{"compound": "HBr-modified a-HfO₂ (7.5 HBr per nm² added to the bare surface)", "system": "recoil ejection of Br from the surface, kick along the outward normal to the Br atom, which has no covalent bonds to the surface and lies 2.23 Å below the highest atom, 1.19 nm² cell at 0 K", "method": "DFT (r2SCAN)", "remark": "not checked against measurements; it's an ion on the surface but leaves neutral, so this includes moving an electron; a learned potential made the glass", "rigid dissociation energy for loss of neutral Br (no atoms relaxed) [eV]": 5.05}